Q: What does Stillinger-Weber (force field) give for ordered Cd0.4Hg0.6Se0.4Te0.2S0.4 (Pm, monoclinic) (P = 4.5 GPa)?
A: The volume is 26 Å³ per atom.

Task: estimate the PET-OMat-S (machine-learned potential) result for the La-Cu-Sn compound La2Cu3Sn6 (I4mm, tetragonal).
Answer: shear modulus (Hill average) 22.09 GPa, Young's modulus (Hill average) 59.55 GPa, elastic constant C11 108.8 GPa, elastic constant C12 40.91 GPa, elastic constant C13 45.15 GPa and elastic constant C33 109.0 GPa

Task: estimate the GGA-PBEsol result for InAl5NAs5 (Pmm2, orthorhombic) (remark: doubtful).
Answer: mean electronic relative permittivity 11.08 and long-wavelength refractive index (mean over directions) 3.329

Q: What does LAK give for ScGe2 (Cmcm)?
A: The density of states within about 0.2 eV of the Fermi level is 0.364 states/eV per atom.